We ran HSE on spinel ZnSc2O4 and found that its E_form is -3.09 eV/atom.